{"formula": "FeSi", "sg": "Pm-3m", "case": "In substituting for Si, 1 in 16", "xc": "DFT-r2SCAN", "remark": "doubtful: the average over energy may be far from the value at the Fermi level itself, and can even change the other way", "density of states within about 0.4 eV of the Fermi energy [states/eV per atom]": 0.193}
{"formula": "In8Te3Se4S", "sg": "P3m1, No. 156", "case": "bismuth-on-selenium substitution (site 3 of 4), 1 in 12", "xc": "r2SCAN+D3(BJ)", "remark": "doubtful: the moment doesn't fit the electron count, so bands are partly filled on this k-mesh", "total spin magnetic moment of the cell [μ_B]": 0.556, "largest local magnetic moment (spin contribution) [μ_B]": 0.101}
{"formula": "In7P2As2Sb3", "sg": "P1, No. 1", "case": "tellurium-on-antimony substitution (site 1 of 3), 1 in 6", "xc": "DFT-PBEsol", "cell parameter a [Å]": 4.412, "cell length b [Å]": 9.829, "cell length c [Å]": 10.78, "average distance from the dopant site to its 4 nearest neighbors [Å]": 2.900, "volume change per atom [%]": 1.061}
{"formula": "TaIrAl", "sg": "P-62m", "case": "Pt substituting for Ir (next to 6 Al, 2 Ir and 3 Ta), 1 in 9", "xc": "DFT-r2SCAN", "density of states within about 0.4 eV of the Fermi energy [states/eV per atom]": 0.405}
{"formula": "Nb2W4Mo3", "sg": "P-3m1", "case": "(0001) surface, 8.2 Å film", "xc": "DFT-r2SCAN", "density of states within about 0.2 eV of the Fermi energy [states/eV per atom]": 0.812}
{"formula": "Nb4GaTe6Se2", "sg": "Imm2", "case": "neutral Se vacancy, 26-atom cell, from the pure elements", "xc": "DFT-HSE06", "remark": "doubtful: it includes the strain energy of another functional's geometry", "E_form [eV]": 3.73}
{"formula": "NbSe2Br2", "sg": "C2/m, No. 12", "case": "two-dimensional crystal, 1 layer", "xc": "r2SCAN+D3(BJ)-ATM", "CBM effective mass [mₑ]": 0.94}
{"formula": "ZrHf4S5Se5", "sg": "Cm, No. 8", "case": "arsenic-on-selenium substitution (site 5 of 5), 1 in 10", "xc": "PET-MAD-S 1.6+D3(BJ) (machine-learned potential)", "substitution energy [eV]": 2.07}
{"formula": "W4MoC5 (tungsten molybdenum carbide)", "sg": "P-6m2, No. 187", "xc": "PET-OMAD-S (machine-learned potential)", "shear modulus (VRH average) [GPa]": 247.1, "isotropic Young's modulus in the Voigt–Reuss–Hill (VRH) scheme [GPa]": 603.0, "C11 [GPa]": 633.5, "C12 [GPa]": 185.7, "C13 [GPa]": 198.8, "C33 [GPa]": 824.3}
{"formula": "RbMgSb", "sg": "P4/nmm", "xc": "EV93", "calculated largest Eg near the Fermi energy [eV]": 1.245, "calculated HOMO-LUMO gap [eV]": 1.245}
{"formula": "Rb2AgCl7", "sg": "C2/m", "case": "neutral Rb vacancy, 40-atom cell", "xc": "DFT-r2SCAN", "total spin magnetic moment of the cell [μ_B]": 0.996, "largest local magnetic moment (spin contribution) [μ_B]": 0.101}
{"formula": "rock salt SnSe", "xc": "SCAN+rVV10", "remark": "doubtful: the k-points may have missed a band edge, or a crossing of bands", "calculated HOMO-LUMO gap [eV]": 0.032}
{"formula": "Hf-Mo-Cr compound Hf2Mo3Cr", "sg": "R-3m, No. 166", "xc": "DFT-HSE06", "density of states within about 0.4 eV of the Fermi energy [states/eV per atom]": 0.444}
{"formula": "ScInAl2N4 (scandium indium aluminum nitride)", "sg": "P3m1, No. 156", "case": "neutral indium-on-scandium antisite defect (site 2 of 2), 48-atom cell", "xc": "GW (G0W0@r2SCAN)", "calculated largest Eg near the Fermi energy [eV]": 1.937, "calculated HOMO-LUMO gap [eV]": 1.937}
{"formula": "HfZr2Cr2N5 (hafnium zirconium chromium nitride)", "sg": "C2/m, No. 12", "case": "(100) facet, 10.4 Å film", "xc": "DFT-r2SCAN", "density of states within about 0.2 eV of the Fermi energy [states/eV per atom]": 0.252, "spin polarization around the Fermi energy [%]": 10.21}
{"formula": "chalcopyrite SnCdP2", "sg": "I-42d, No. 122", "case": "titanium-on-tin substitution, 1 in 8", "xc": "DFT-HSE06", "calculated largest Eg near the Fermi energy [eV]": 1.575, "calculated HOMO-LUMO gap [eV]": 1.575, "observed": "undoped SnCdP2 (chalcopyrite, I-42d): band gap 1.17 eV (direct, lowest interband transition A)"}
{"formula": "Cu6Al", "sg": "R-3m", "xc": "PET-OMat-S (machine-learned potential)", "formation energy from the elements [eV atom⁻¹]": -0.01}
{"formula": "Pd3S2 (palladium sulfide)", "sg": "R32, No. 155", "xc": "DFT-PBEsol", "formation energy from the elements [eV atom⁻¹]": -0.28}
{"formula": "Zr2TaMoC4 (zirconium tantalum molybdenum carbide)", "sg": "R3m, No. 160", "xc": "DFT-PBEsol", "remark": "without LO-TO splitting", "highest-frequency Γ mode without LO–TO splitting [cm-1]": 683}
{"formula": "TaW4N5", "sg": "Cm", "case": "Sb substituting for W (site 1 of 2), 1 in 12", "xc": "optB88-vdW", "density of states within about 0.4 eV of the Fermi energy [states/eV per atom]": 0.242}
{"formula": "Ti-Ni-Al compound TiNiAl2", "sg": "Cmcm, No. 63", "case": "(001) facet, 9.4 Å film", "xc": "DFT-PBEsol", "density of states within about 0.2 eV of the Fermi energy [states/eV per atom]": 0.891}
{"formula": "Fe-Pt-Zn compound FePt4Zn", "sg": "P4/mmm, No. 123", "case": "(110) facet, 7.7 Å film", "xc": "DFT-PBEsol", "WF [eV]": 5.22}
{"formula": "Mg6SiGe3", "sg": "Amm2, No. 38", "xc": "DFT-r2SCAN", "density of states within about 0.4 eV of the Fermi energy [states/eV per atom]": 0.268, "enthalpy of mixing ΔH_mix from the P4/mbm end members Mg3Si2 and Mg3Ge2 [meV atom⁻¹]": 1.633}
{"formula": "V2Ni3", "sg": "Cmcm", "case": "(100) surface, 6.3 Å film", "xc": "PBEsol+DMFT", "largest persistent d-electron local moment in the paramagnet [μ_B]": 1.005, "largest instantaneous d-shell magnetic moment [μ_B]": 2.141, "QP mass enhancement": 1.960}